{"formula": "(SeS7)2(I2)", "sg": "P-1", "xc": "r²SCAN+D4", "ΔE vs. competing phases [meV atom⁻¹]": 23}
{"formula": "NaSrAs", "sg": "P-62m, hexagonal", "xc": "r²SCAN", "ΔE vs. competing phases [meV atom⁻¹]": -74}